Calculated properties

1. SnSiF6(01-12) surface (R-3, rhombohedral): r²SCAN+rVV10 surface formation energy 0.2 J/m²
2. Sm3SbO7 (Cmcm, orthorhombic): r2SCAN mass density 7.36 g/cm3, decomposition energy ΔEd (compound minus competing phases) -66 meV atom⁻¹